Simulation summary

crystal	symmetry	case	functional	average distance from each atom to its closest neighbor [Å]	distance between the top and bottom atomic planes of the slab [Å]	shortest interatomic distance [Å]
VRh2Sn	I4/mmm	(100) surface, 6.0 Å film	PBEsol	2.638	4.619	2.566